DFT results

According to RPBE on r2SCAN geometries, Cu on Hf's site in amorphous Hf41Si11N48 (mean over sites) (remark: not checked against measurements; a learned potential made the glass; sites were chosen for an easy hop of the host's atom) has an activation barrier for a jump into an adjacent vacant Hf site of 0.37 eV.

At the RPBE on r2SCAN geometries level, Ag on Hf's site in amorphous Hf41Si11N48 (mean over sites) (remark: not checked against measurements; a learned potential made the glass; some hops end in hardly any well; sites were chosen for an easy hop of the host's atom) shows an activation barrier for a jump into an adjacent vacant Hf site of 0.31 eV.